Calculated properties

Formula	System	Functional	Remark	Initial-state O 1s core-level binding energy shift relative to the O average in the defect-free film [eV]	O 1s BE shift (initial state only, same atom, defective minus pristine) [eV]
amorphous InGaZnO4 (cooled at 3 K/ps)	O atom (bonded to 3 In and 1 Zn; 3.05 Å from the defect) at an O vacancy (charge 0; the missing O was bonded to 1 In, 1 Ga and 2 Zn; nearest metals Ga at 1.5 Å, Zn at 1.5 Å, In at 2.2 Å, Zn at 2.5 Å and Zn at 3.6 Å)	r2SCAN	not checked against measurements; a learned potential made the glass; with the core hole its sign may differ	0.16	-0.12